An O atom (in C4H11HfO2; bonded to C and Hf; one of 2 alike) of the adsorbed product of the step O-Hf(OEt)3* → O-HfH(OEt)2* + MeCH=O (earlier: Hf(OEt)4 monomer binds at O-H and loses OEt as EtOH) on (101) face of alpha-cristobalite SiO2 carrying 4.9 hydroxyls per square nanometre as single silanols (coverage 0.61 per nm²) was studied in r2SCAN on r2SCAN+rVV10 geometries (remark: the product may have lower forms), where its atoms-in-molecules (AIM) charge on O in the ground state equals -1.22 e, its Bader charge on core-ionised O, counting the hole's positive charge equals -0.70 e, its Bader electrons gained by the adsorbate upon core-hole creation (overestimates the charge transfer) equals 0.14 and its initial-state O 1s CLS range over like atoms (max − min) equals 0.12 eV.

Within DFT-r2SCAN, an O atom (bonded to 2 In and 1 Zn; 2.85 Å from the defect) at interstitial H (charge -1; as H on metal; nearest metals Zn at 1.7 Å, In at 1.9 Å, Zn at 2.8 Å, Zn at 3.0 Å and Zn at 3.4 Å) in amorphous In-Zn mixed oxide with a molar In-to-Zn ratio of 2:1 (remark: not checked against measurements; a learned potential made the glass; usually not the lowest form at this charge; includes a lasting rearrangement of the glass; without the cell's charged background, about 0.2 eV higher per unit of positive charge; with the core hole its sign may differ) is found to have an initial-state oxygen 1s core-electron binding energy minus its mean value in the film without defects of -0.61 eV and a defect-induced initial-state shift in the O 1s binding energy of the same atom of -0.21 eV.